r2SCAN run on amorphous InGaZnO4 of low density (5.24 g/cm³), 12 non-hydroxyl O atoms (those within 4 Å of the defect) at interstitial H (charge -1; as a hydroxyl; nearest metals Ga at 2.5 Å, In at 2.6 Å, In at 2.8 Å, In at 2.8 Å and In at 3.1 Å) (remark: not checked against measurements; a learned potential made the glass; metals trap two of the electrons, and in HSE06 such forms are almost never as stable as charge +1; without the cell's charged background, about 0.2 eV higher per unit of positive charge) finished: mean initial-state O 1s binding-energy shift (relative to the same atoms without the defect) = -0.01 eV